Formula; Case; Theory; r_In–C (breaking bond) [angstrom]; Mayer bond index of the breaking In···C bond; r_H–O (breaking bond) [angstrom]; Mayer bond index of the breaking H···O bond; Bond-forming In···O distance [angstrom]; Forming-bond In-O Mayer BO
transition state for conversion of In(CH3O)(CH3)2 and CH3OH into In(CH3O)2(CH3) and CH4 by homogeneous vapor-phase protonolysis; singlet-state reaction; ωB97X-D3(BJ); 2.40; 0.54; 1.24; 0.42; 2.17; 0.45